First-principles data

[HSE06] amorphous SnO2 with an O vacancy, mean over 16 sites with 3 Sn around the O site (remark: a learned potential made the glass; probably too shallow; leaves out levels buried in the valence band; some of its traps are shallow in r2SCAN, and may ionise in a larger cell): occupied defect Kohn–Sham eigenvalue relative to the CBM, charge 0 = -0.88 eV
[HSE06] vacant O site in amorphous In–Hf–Zn oxide (In:Hf:Zn = 3:1:2), mean over 3 sites with 2 In + 2 Zn around the O site (remark: a learned potential made the glass; probably too shallow; leaves out levels buried in the valence band; some of its traps are shallow in r2SCAN, and may ionise in a larger cell): occupied defect Kohn–Sham eigenvalue relative to the CBM, charge 0 = -1.26 eV